formula, space group, case, functional, C_Q(⁷³Ge) [MHz], spin density integrated over the atom's Voronoi cell [electrons]
α-quartz germanium oxide, P3₁21, "aluminum–aluminum defect pair (Al(Ge)–Al(Ge)), charge -1, spin 1/2, about C1 symmetry, nucleus: Ge with 4 O at 1.71 to 1.76 Å, 3.97 Å from the atom with the most spin", r²SCAN on HSE06 geometries, 23.8, 0.000
carbon, Fd3̄m, "carbon–germanium defect pair (Cᵢ–Ge(C)), charge +1, spin 1/2, about C1 symmetry, nucleus: Ge with 4 C at 1.78 to 1.82 Å, part of the defect, 2.38 Å from the atom with the most spin", DD-PBE0 on HSE06 geometries, -28.9, 0.010